compound	system	theory	remark	result
interstitial H in a non-crystalline In-Ga-Zn mixed oxide (In:Ga:Zn = 2:1:1 by moles of metal)	171-atom sample no. 8	r2SCAN	a learned potential made the glass; not checked against measurements	average relative energy across all O sites, with the most stable configuration found as zero, charge +1 1.15 eV; standard deviation of the O-site energies, all sites, +1 charge state 0.40 eV
Si-I	In_Si, charge 0, spin 1/2, about Cs symmetry, nucleus: Si with 3 Si at 2.33 to 2.35 Å and 1 In at 2.53 Å, 4.13 Å from the atom with the most spin, mean of 2 alike	HSE06	the cell is far too small for this state; the isotropic part lacks core polarization	A_iso(²⁹Si) 0.17 MHz; anisotropic part b of the silicon-29 hyperfine interaction (where A∥ = a + 2b) -3.78 MHz